Calculated properties

oxygen interstitial (O_i) in a-In-Ga-Zn-O with In:Ga:Zn = 2:1:3, charge -1, with O bonded to Ga at 2.06 Å, Zn at 2.08 Å, In at 2.21 Å by r²SCAN (remark: a learned potential made the glass; a lower form of another sort isn't counted) => Bader charge of that O -0.96 e